{"compound": "a-SiO₂ (4.1 OH/nm²)", "system": "C atom (in a molecule with no bond to the surface; bonded to 3 H and Si; one of 3 alike) of intact adsorbed SiMe3(NEt2), coverage 0.69 × 10¹⁴ cm⁻²", "method": "r2SCAN ΔSCF on r2SCAN+rVV10 geometries", "remark": "not checked against measurements; one small patch, and a learned potential made the glass; the surface is metastable, as it has a lower form; at best metastable, as a reacted form is lower", "core-level C 1s binding-energy shift (relative to C bonded to 3 H and Si in gaseous SiMe3(NEt2)) [eV]": -0.09, "initial-state part of the C 1s shift (relative to C bonded to 3 H and Si in gaseous SiMe3(NEt2)) [eV]": 0.58, "final-state (screening) part of the C 1s shift (relative to C bonded to 3 H and Si in gaseous SiMe3(NEt2)) [eV]": -0.67}